{"compound": "β-silicon nitride", "system": "C_Si defect, charge -2", "method": "r²SCAN", "⟨q_Bader⟩ over 3 N atoms at 1.5 Å from the defect centre [e]": -1.90, "QTAIM charge of a single Si atom 1.9 Å away from the defect centre [e]": 3.06, "QTAIM charge of a single Si atom 2.5 Å away from the defect centre [e]": 3.07, "QTAIM charge of a single Si atom 2.6 Å away from the defect centre [e]": 3.07, "⟨q_Bader⟩ over 2 N atoms at 2.7 Å from the defect centre [e]": -2.31, "QTAIM charge of a single N atom 2.8 Å away from the defect centre [e]": -2.22}